* pair of neutral Hf atoms in vacuum, pair energy minus the sum of the isolated-atom energies, lowest state found: scalar-relativistic Hartree-Fock (remark: not checked against measurements) pair potential V(r) at r = 0.9 Å 434.9 eV, pair potential V(r) at r = 1 Å 260.5 eV
* gas-phase dissociative ionization e⁻ + As(OEt) → As + OEt⁺ (rearranged) + 2 e⁻: r2SCAN-D4//ωB97X-D3(BJ) (remark: not checked against measurements) thermodynamic energy threshold E_thr at 0 K 9.08 eV